PBEsol ΔSCF on r²SCAN+rVV10 geometries predicts that a surface Ta atom (bonded to 5 N, and to O of the adsorbate; 0.6 Å below the adsorbate-free surface's top heavy atom; one of 4 alike) beside intact adsorbed dicobalt hexacarbonyl tert-butylacetylene on distorted form of the adsorbate-free c-TaN(100) surface (coverage 0.65 per nm²) (remark: its lab check passed, but had no case like this; the thin slab distorts; the surface is metastable, as it has a lower form; a lower magnetic state wasn't used; partly dissociated, with a bond stretched by over 18%; the slab is probably too thin, so it may be 0.4 eV off) has a core-level Ta 4f7/2 binding-energy shift (relative to the substrate's own line) of -0.01 eV.